Within r²SCAN with the gap of HSE06, with independent particles, SrHg<sub>3</sub>Ti<sub>4</sub>O<sub>12</sub> (P6<sub>3</sub>/mcm) is found to have an imaginary part of the film's refractive index at 532 nm of 0.00 and a refractive index n of the film at 532 nm of 2.51.

ZnCoMn<sub>5</sub>N<sub>7</sub> (Cm) was studied in r²SCAN, where its ΔH<sub>f</sub> equals -0.36 eV per atom.

CuTeCl<sub>5</sub> (C2) (temperature: 300, bands: hse06, carriers: electrons, doping: 19) was studied in perturbation theory (r²SCAN+U), where its high-frequency dielectric constant ε<sub>∞</sub> used in the AMSET calculation equals 5.0.

Within r²SCAN, Ti<sub>4</sub>ON<sub>4</sub> (I4/m) is found to have a modulus of rigidity (G) of 169 GPa and a Young's modulus E of 415 GPa.

Experiment gives TiSi2 (Fddd) a shear modulus of 115 GPa and a Young's modulus of 264 GPa (293 K). C40 titanium disilicide (P6<sub>2</sub>22) was studied in r²SCAN, where its modulus of rigidity (G) equals 129 GPa and its Young's modulus E equals 301 GPa.

K<sub>5</sub>InSe<sub>4</sub> (Pbca) (temperature: 300) was studied in Boltzmann equation in PET-MAD, on a structure that the potential relaxed and DFT didn't, where its mean relative phonon linewidth at 300 K (BTE, machine-learning potential) equals 8.68 %.

Within strained cells' levels (r²SCAN, without spin-orbit coupling), Na<sub>2</sub>MgSi (F-43m) is found to have a hole deformation potential of 1.4 eV.

Cu<sub>2</sub>CdSnTe<sub>4</sub> (I-42m) was studied in HSE06+D3, where its ΔH<sub>f</sub> equals -0.25 eV per atom.

Within r²SCAN, Ti<sub>4</sub>CN<sub>3</sub> (Pm-3m) is found to have a cell volume per atom of 9.6 Å^3/atom.

Within HSE06, NaBi<sub>4</sub>Mg<sub>2</sub>O<sub>4</sub>F<sub>9</sub> (C2/c) is found to have a cell volume per atom of 13.6 Å^3/atom.

Within HSE06, ScAlTiO<sub>5</sub> (Amm2) is found to have a calculated VBM–CBM gap of 4.71 eV.

KAlTe<sub>2</sub> (I4/mcm) was studied in r²SCAN+rVV10, where its bulk modulus B<sub>0</sub> equals 24 GPa.

Within r²SCAN+U, CdMnAlF<sub>7</sub> (P2<sub>1</sub>/m) is found to have a cell volume per atom of 13.9 Å^3/atom.

a LiAgAl<sub>2</sub>Te<sub>4</sub>(101) slab (I-4) was studied in r²SCAN+rVV10, where its surface energy equals 0.47 J m⁻².

Within r²SCAN+rVV10, TlCuTeS<sub>3</sub> (P2<sub>1</sub>3) is found to have a ΔH<sub>f</sub> of -0.16 eV per atom.

CuVO<sub>2</sub> (C2/m) was studied in r²SCAN+U, where its bulk modulus B<sub>0</sub> equals 157 GPa.